- C dangling bond (backed by three Si, a C adatom over a second-layer C) with added H near the interface of SiO2 on the polar faces of 4H-SiC (model 2), in a-SiO₂ 0.4 Å from interface 1, the Si-face 4H-SiC(0001)/a-SiO₂ interface: r2SCAN (remark: one site in one model; one charge is only metastable; a lower structure may be missing; the defect moves or rebonds away from this site; the same calculation in HSE06 missed its lab check) +1/0 CTL referenced to the 4H-SiC VBM -0.40 eV